Calculated properties

compound; space group; case; theory; remark; result
N dopant at the O site of amorphous In-Ga-O with cation ratio In:Ga = 1:2; -; charge -1, as a nitride ion, with N bonded to Ga at 1.88 Å, Ga at 1.88 Å, In at 2.19 Å, In at 2.48 Å; r²SCAN; a learned potential made the glass; "highest harmonic wavenumber of the defect's atoms, with the host held 675 cm-1; Bader charge of that N -1.57 e"
gas-phase oxidative addition of SiH₄ to Ru(tmm)(CO)₂ to give RuH(SiH₃)(tmm)(CO)₂; -; tmm: trimethylenemethane; CCSD(T)//ωB97X-D3(BJ); "the same calculation in ωB97M-V missed its lab check on transition metals' reaction enthalpies; a species has a lower, rearranged form; the bond is only partly broken in the product"; reaction enthalpy at 298 K -107.5 kJ/mol
amorphous InGaZnO4 (cooled at 3 K/ps); -; "O atom (bonded to 1 Ga and 3 Zn; 3.40 Å from the defect) at an O vacancy holding one H (charge +1; as H on metal; the missing O was bonded to 2 In and 1 Zn; nearest metals Zn at 2.1 Å, In at 2.1 Å, In at 2.1 Å, Ga at 3.0 Å and Zn at 3.5 Å)"; HSE06 on r2SCAN geometries; "such values missed their lab check; a learned potential made the glass; the sign means little, as η is near 1"; quadrupole coupling C_Q of ¹⁷O -3.98 MHz
dissociation of AlClI⁻ into AlCl and I⁻ in the gas phase; -; -; ωB97M-V//ωB97X-D3(BJ); not checked against measurements; dissociation energy at 0 K 1.03 eV
gaseous SnCl2(acac); -; name: (acetylacetonato)dichlorotin; ωB97M-V//ωB97X-D3(BJ); not checked against measurements; adiabatic electron affinity 3.42 eV
the reaction MoH2(EtCp)2* → MoH2(EtCp)* + (EtCp)* on Mo(110); -; -; RPBE//rev-vdW-DF2; this method puts whole depositions too far uphill; reaction energy (each species adsorbed separately) -0.70 eV
pristine tungsten (110) substrate; -; O atom (bonded to C, and to 2 W of the surface) of intact adsorbed acetic acid, adsorbed at an areal density of 0.88/nm²; r2SCAN+rVV10; at best metastable, as a reacted form is lower; "bond length O-C 1.45 Å; shortest bond length O-W (to the surface) 2.10 Å; longest bond length O-W (to the surface) 2.17 Å; height above the adsorbate-free surface's top heavy atom 1.6 Å"
non-crystalline Al₂O₃ with 7.2 surface OH groups per square nanometer; -; 2,2,6,6-tetramethyl-3,5-heptanedione (enol) adsorbed, 2.22 nm² of surface per supercell; optB88-vdW//r2SCAN+rVV10; "not checked against measurements; one patch of a glass that a learned potential made; the slab has a lower form"; molecular adsorption energy (negative if bound) -1.63 eV
sublimation of crystalline BeCl₂ as intact molecules; -; chain structure, space group Ibam, 2 formula units per primitive cell; r2SCAN-D4//rev-vdW-DF2; the same calculation in rev-vdW-DF2 missed its lab check on differences between like compounds; "static sublimation energy (no vibrations) 129.0 kJ/mol; sublimation enthalpy at 298 K 126.0 kJ/mol; D4 dispersion part of the static sublimation energy 17.5 kJ/mol"
anatase TiO2; I41/amd; Mg on Ti's site, charge 0, atom: Ti with 6 O at 1.78 to 2.03 Å, 3.2 Å from the defect; r²SCAN; metastable, as the same atoms form a lower defect; "Bader charge of Ti (ground state) 2.28 e; change in the Bader charge of Ti (from the perfect crystal) -0.05 e"
a-SiO₂, surface OH number density = 4.1 per nm²; -; etch step (*O)3Si(OH) + HF(g) + HF(g) → (*O)3SiF + HF(g) + H2O(g) (HF replacing OH, with a second HF as the proton's relay), site with one Si atom initially bonded to four O atoms (1.60, 1.63, 1.64, 1.64 Å), 1.45 nm² surface cell; rev-vdW-DF2//r2SCAN+rVV10; "not checked against measurements; one patch of a glass that a learned potential made; one site of one small amorphous model; the surface is metastable, as it has a lower form"; "co-adsorption energy of both molecules before reaction (negative if bound) -1.20 eV; reaction energy (from the separated reactants to the separated products) -0.24 eV; reaction energy (from the separated reactants to the adsorbed products, before desorption) -1.55 eV; desorption energy of both gaseous products 1.31 eV"
an isolated pair of neutral O and Cr atoms; -; lowest electronic state found, spin-unrestricted; scalar-relativistic r2SCAN; -; "expectation value of S² (0.9 Å apart) 2.00; expectation value of S² (1 Å apart) 2.01; expectation value of S² (1.1 Å apart) 2.01; expectation value of S² (1.2 Å apart) 6.01; expectation value of S² (1.3 Å apart) 6.02; expectation value of S² (1.4 Å apart) 6.04"
Zr₅GeSb₃; #193; structure optimized with r2SCAN; LAK; -; "ballistic conductance per area (across the (0001) plane) 0.365 ×10¹⁵ S/m²; ballistic conductance per area (across the (10-10) plane) 0.253 ×10¹⁵ S/m²; ballistic conductance per area (across the (11-20) plane) 0.255 ×10¹⁵ S/m²; ballistic conductance per area (across the (10-11) plane) 0.327 ×10¹⁵ S/m²"
In-Ga-Zn oxide (amorphous, 1:1:4 metal atomic ratio); -; "Ga atom (bonded to 4 O; 3.77 Å from the defect) at interstitial H (charge +1; as a hydroxyl; nearest metals Zn at 2.5 Å, Zn at 2.5 Å, In at 2.6 Å, Zn at 2.7 Å and In at 2.7 Å)"; LAK on r2SCAN geometries; "such values missed their lab check; a learned potential made the glass; includes a lasting rearrangement of the glass"; quadrupole coupling C_Q of ⁷¹Ga 15.9 MHz
columnar-ordered In-substituted wurtzite AlN (In on 16.7% of cation sites, filled columns parallel to the c axis); -; Al₄₀In₈N₄₈ supercell, zero stress; HSE; -; longitudinal sound speed along c at open circuit 9.60 km/s
Ruddlesden-Popper Sr3Ti2O7 with 1 Ba for Sr in 2 formula units; -; stress-free, space group Cmmm; r2SCAN+rVV10; not checked against measurements; "mean bond length of Sr 2.681 Å; shortest bond of Sr 2.467 Å; effective coordination number of Sr 9.3; largest displacement of Sr from its ideal site 0.02 Å; mean bond length of Ba 2.792 Å; shortest bond of Ba 2.766 Å"
Si-O cleavage in Si(OH)₃-OPO(OH)₂ (cluster model of PSG, etchant: OH⁻, solvent: water); -; 3 added explicit waters, c(etchant) = 1 mol/L, along the associative path; PBE0-D3(BJ)/SMD//B3LYP-D4; "this method missed its lab check; the change with temperature is unreliable"; log10 of the Eyring rate per bond in s⁻¹ (80 °C, 1 mol/L of etchant) 5.5
molecular N₂ interstitial defect in amorphous GaZnO (Ga/Zn = 1/1); -; void-adjacent site where it sits as molecular N₂ in charge state 0, neither N bonded to a metal, EF at the CBM, relative to N₂ gas; HSE; "a learned potential made the glass; not checked against measurements; without dispersion; one site in one model"; formation energy (charge 0) 0.95 eV
the reaction BH2OC(CF3)(CHC(CF3)(O))* → hfac* + BH2* on Rh(111); -; hfac: hexafluoroacetylacetonate; optB88-vdW//rev-vdW-DF2; "the same calculation in rev-vdW-DF2 missed its lab check; a bond is so stretched that an adsorbate may be little more than its pieces; the barrier may be far too high, as the path may not begin at the reactant's lowest pose"; activation barrier from the adsorbed reactant 0.68 eV
free pair of neutral krypton and hafnium atoms; -; lowest-lying state found, measured from the free-atom dissociation limit; scalar-relativistic PBE0; "not checked against measurements; lacks spin-orbit coupling, which matters here"; "interaction energy (1.1 Å apart) 142.4 eV; interaction energy (1.2 Å apart) 95.40 eV; interaction energy (1.3 Å apart) 64.27 eV; interaction energy (1.4 Å apart) 43.88 eV; interaction energy (1.5 Å apart) 30.23 eV; interaction energy (1.6 Å apart) 20.97 eV"
Ta(CH₃O)₅* + H* → Ta(CH₃O)₄* + CH₃OH* on Al-terminated Al₃Ta(110); -; -; harmonic transition-state theory on rev-vdW-DF2; this method missed its lab check on barriers; "log10 of the forward rate constant in s⁻¹ (200 °C, per site at unit coverages) -3.9; log10 of the forward rate constant in s⁻¹ (300 °C, per site at unit coverages) -0.9; log10 of the forward rate constant in s⁻¹ (400 °C, per site at unit coverages) 1.2; log10 of the backward rate constant in s⁻¹ (300 °C, per site at unit coverages) 5.9"
4-atom ruthenium cluster on the bare (001) face of β-Mo₂N; -; energetically preferred flat adsorption geometry; GGA-PBEsol; -; "shortest Ru-Ru distance within the cluster 2.54 Å; shortest distance to a surface N atom 1.87 Å; net Bader charge on the cluster -1.53 e; net Hirshfeld spin moment on the cluster 0.0 μB; adhesion energy against the free cluster frozen in this shape (positive if bound) 17.67 eV"
Ta(HI)NI adsorbed on N-terminated ε-TaN(10-11); -; -; rev-vdW-DF2; some starts fell apart, so it may be short-lived; Ta-N bond length within the adsorbate 1.89 Å
Si(OEt)4 adsorbed on fluorinated monoclinic ZrO2(-111), with 18.0 F per nm²; -; undissociated, 0.75 molecules/nm²; r2SCAN+rVV10; "the surface is metastable, as it has a lower form; a bond of the surface opens"; "shortest bond from adsorbate O to surface Zr 2.29 Å; largest change in C-O bond length on adsorption 0.045 Å; largest change in Si-O bond length on adsorption 0.039 Å; largest change in C-C bond length on adsorption -0.010 Å"